## amorphous In-Ga-Zn-O (In:Ga:Zn = 4:1:1), 12 Zn atoms, undefected host, quenched structure no. 7
r2SCAN results
remark: not checked against measurements; a learned potential made the glass
rms deviation of per-atom initial-state Zn 1s shifts from their mean: 0.25 eV
minimum initial-state Zn 1s binding energy shift relative to the mean: -0.39 eV
highest initial-state Zn 1s binding energy minus the mean for the same atoms: 0.42 eV